First-principles data

HSE06 gives Rb3NdTb2S6 (C2/m) (remark: 4f levels left out) a theoretical least direct gap of 3.51 eV.
r2SCAN gives the 57Fe nuclear gamma resonance (NGR) spectrum of Y₂FeIr₄B₄ (Fmmm, orthorhombic) an isomer shift against α-iron (Fe) of 0.03 mm/s, a quadrupole splitting (Fe) of -0.63 mm/s, a field gradient Vzz (Fe) of -3.79 ×10²¹ V/m² and a field gradient's asymmetry (Fe) of 0.20.
r2SCAN predicts that Ba₂La₄CuPtO₁₀ (Cmmm, orthorhombic) has a mean electron effective mass of 26.00 electron masses.
r2SCAN predicts that anticotunnite Li₂S has a mean Bader charge (Li) of 0.88 e and a mean Bader charge (S) of -1.76 e.
HSE06 predicts that Ba₂TiO₄ (P2₁/c, monoclinic) has a theoretical band gap of 5.74 eV.
HSE06 predicts that RuPtAs₆ (C2/m, monoclinic) has a theoretical band gap with spin-orbit coupling of 0.00 eV.
r2SCAN predicts that LaRhIr₂Al₄ (R3̄m, rhombohedral) has a permittivity at 633 nm (ε1) of 1.5 and a permittivity at 633 nm (ε2) of 15.
r2SCAN+rVV10 gives Ba₂LaInSe₅ (Cmc2₁, orthorhombic) a hole mass (along b) of 0.46 m_e, a hole mass (along a) of 3.0 m_e and a hole mass (along c) of 4.3 m_e.
r2SCAN predicts that MoNi₃Pt₂ (C2/m, monoclinic) has a nearest neighbours (Ni–Ni) of 2.41 Å, a nearest neighbours (Ni–Pt) of 2.52 Å and a nearest neighbours (Mo–Ni) of 2.55 Å.
r2SCAN predicts that Pb₂MgIrO₆ (P2₁/c, monoclinic) has a states at the Fermi level per eV per atom of its element (Pb 6s) of 0.023, a states at the Fermi level per eV per atom of its element (Pb 6p) of 0.015, a states at the Fermi level per eV per atom of its element (Ir 5d) of 0.21 and a states at the Fermi level per eV per atom of its element (O 2p) of 0.050.
r2SCAN+U predicts that K2NiF4-type Rb₂NiF₄ has a hole mass (in the ab plane) of 20 m_e.
r2SCAN predicts that Th₂Se₅ (Pbcn, orthorhombic) has a field gradient Vzz (Th) of 13.7 ×10²¹ V/m², a field gradient's asymmetry (Th) of 0.63, a quadrupole coupling size (Th) of 1030 MHz and a highest NQR line (Th) of 290 MHz.
r2SCAN predicts that Cu2NiSnSe4 (P1) has a nearest neighbours (Ni–Se) of 2.37 Å, a nearest neighbours (Cu–Se) of 2.39 Å and a nearest neighbours (Sn–Se) of 2.59 Å.
r2SCAN gives Ba₂Pt₄CuAs₃ (P4̄m2, tetragonal) a states at the Fermi level of 0.46 per eV per atom.
r2SCAN+U+rVV10 predicts that KYFeCl₆ (C2, monoclinic) has a theoretical least direct gap of 3.10 eV.
r2SCAN gives ScMg₃Ag₂ (Pmc2₁, orthorhombic) a bulk modulus of 59 GPa.